PbNb2O6 [C2/m]
functional: r²SCAN+rVV10
m_e*: 0.99 m_0

AlSc2Rb3Sb3H3 [#146]
functional: r²SCAN+D3(BJ)-ATM
remark: doubtful
m_e*: 1.21 m_0

Li6AsBi [#187]
functional: HSE12s
m_e*: 0.28 m_0

AuBSe2 [#122]
functional: r²SCAN
m_e*: 0.10 m_0

La2NbAsO8 [I-4m2]
functional: r²SCAN+rVV10
m_e*: 1.21 m_0

ordered MgSe0.75Te0.25 [#160]
functional: r²SCAN
m_e*: 0.22 m_0

AuVO3 [R-3]
functional: BLYP
m_e*: 1.86 m_0

GaIn2NaF6 [#225]
functional: optB88-vdW
m_e*: 0.50 m_0

LaLiSTe [#156]
functional: LDA+SOC
m_e*: 0.84 m_0

CdYCsCl6 [#149]
functional: r²SCAN+SOC
m_e*: 0.83 m_0

KAuH2 [Immm]
functional: HSE
m_e*: 0.35 m_0

HgPtS2 [#156]
functional: vdW-DF-cx
remark: doubtful: it relaxed to a cell whose proportions differ from the given one's by over 8%
m_e*: 0.29 m_0

LaScCu2O2Te2 [P4mm]
functional: HSE
m_e*: 0.73 m_0

SrMg2SbBi [P3m1]
functional: WC
m_e*: 0.09 m_0

Ga3AlBP5 [R3m]
functional: AM05
m_e*: 0.23 m_0

K3Cs2ClI4 [#71]
functional: SCAN+rVV10
m_e*: 0.37 m_0